Calculated properties

[r2SCAN+rVV10] HfCp(NMe2)3 adsorbed on AlN(0001), with NH2 on three in four of the top Al atoms and NH3 on the rest, coverage 1.00 per nm², intact (remark: the slab has an unscreened polarization field): deformation energy of the surface = 0.01 eV, deformation energy of the adsorbate = 0.09 eV, interaction energy of the deformed adsorbate and surface = -0.85 eV, nonlocal dispersion term of the adsorption energy = -0.64 eV
[rev-vdW-DF2] reaction AlH2(CH3CH(CH3)O)* → AlH2* + CH3CH(CH3)O* on Al-terminated γ-TiAl(110): Al-O distance in the transition state (breaking bond) = 2.24 Å, magnitude of the transition state's imaginary frequency (rigid slab) = 38 cm-1, net Bader charge on the adsorbate in the transition state = -1.44 e, zero-point correction to the forward barrier = -0.04 eV
[RPBE + dilute-defect thermodynamics with r2SCAN vibrations] hexagonal vanadium silicide VSi2 (P6222), vacant silicon site (remark: the same calculation in r2SCAN missed its lab check on diffusion in compounds): log10 of the equilibrium concentration per lattice site at 400 °C (stoichiometric crystal) = -13.5, log10 of the equilibrium concentration per lattice site at 400 °C (0.2 at.% excess Si) = -18.8, log10 of the equilibrium concentration per lattice site at 400 °C (0.2 at.% excess V) = -9.8
[r2SCAN + dilute-defect thermodynamics] orthorhombic intermetallic Ni5Al3 (Cmmm), vacant nickel site, site of multiplicity 2 and symmetry mmm, with the a axis shorter than b (remark: this method missed its lab check on diffusion in compounds): effective (Arrhenius) formation energy at 300 °C (stoichiometric crystal) = 1.40 eV, effective (Arrhenius) formation energy at 300 °C (0.2 at.% excess Al) = 1.24 eV, effective (Arrhenius) formation energy at 300 °C (0.2 at.% excess Ni) = 1.56 eV
[r2SCAN+rVV10] β-Si3N4(0001) with 6.0 NH2 and 6.0 NH per nm², band of the antisymmetric N-H stretch of weakly hydrogen-bonded NH2 bonded to Si (2 modes per cell) at the reacting site before the step N-H* + SiMe3Cl → N-SiMe3* + HCl, 1.5 nm² cell (remark: such values missed their lab check in r2SCAN+rVV10): harmonic wavenumber (intensity-weighted mean) = 3600 cm-1, harmonic wavenumber with D in place of H = 2654 cm-1
[r2SCAN+rVV10] Si(100)-(2×1), with one H on each dimer atom, reaction pyridine → C5H5N* (in which the surface's Si-Si bond parts), 1.18 nm² cell: C-Si distance at the transition state (a bond that the reaction forms) = 3.11 Å, N-Si distance at the transition state (a bond that the reaction forms) = 1.87 Å, Si-Si distance at the transition state (a bond that the reaction breaks) = 3.46 Å, lower bound on the transition state's imaginary frequency = 79 cm-1, zero-point correction to the transition-state energy (relative to the separated reactants) = 0.03 eV
[r2SCAN+SOC] Ca5Au2 (C2/c), r2SCAN structure, axes b < c < a: mean Fermi velocity = 3.37 ×10⁵ m/s
[HSE06 on r2SCAN+rVV10 geometries] Hf0.5Zr0.5O2 (Pca2₁) doped with Ce at 9.38% of the cation sublattice, stress-free, one quasi-random Zr15Hf14Ce3O64 cell, uniform polarization reversal through the tetragonal structure: calculated band gap (at the transition state) = 4.03 eV